Calculated properties

According to PBEsol on r2SCAN+rVV10 geometries, a free-standing (101) film of 6 cation layers cut from tetragonal (P42/nmc) HfO2 (indexed on a 3.6 × 3.6 × 5.2 Å cell, bare, doped with 1 Ce for Hf per 45 Å² cell, dopants in the outermost cation layer) (remark: not checked against measurements; the doped film is only metastable) has a solution energy (taking up fluorite CeO2 and giving off monoclinic HfO2) of -0.768 eV per Ce and a change on doping in the vacuum-level step (face near the dopants minus far face) of -0.41 eV.